Computed values

According to ωB97M-V//r²SCAN+rVV10, the reaction O-H* + Ru(dmbd)(CO)3 → O-Ru(CO)3(dmbd·H)* (Ru(dmbd)(CO)3 = tricarbonyl(2,3-dimethylbutadiene)ruthenium) at a full inhibitor layer of bis(dimethylamino)dimethylsilane (bound by SiMe2(NMe2)2 + H* → SiC4H12N* + C2H7N; 2.1 per nm²), less one molecule per cell, on OH-terminated amorphous SiO2 (4.1 OH nm⁻²) (1.45 nm² supercell) (remark: not checked against measurements; one patch of a glass that a learned potential made; the reference layer relaxed to a lower form; the slab has a lower form) has a transition-state energy relative to the separated reactants of 1.37 eV, a barrier height measured from the adsorbed state of 2.13 eV and a ΔE_rxn (separated reactants → adsorbed products) of -0.43 eV.